Calculated properties

formula; symmetry; case; functional; electron affinity [eV]
reidite (zirconium(IV) silicate); I41/a; (0 0 1)-oriented surface, 5.2 Å film; PBEsol; 3.24